At the r²SCAN level, TiNb2C3 (space group Immm) shows a ρ of 6.85 g/cm3, a decomposition energy ΔEd (compound minus competing phases) of -5 meV/atom, a cohesive energy per atom of 7.52 eV/atom and a total density of states (TDOS) at EF of 0.32 per eV per atom.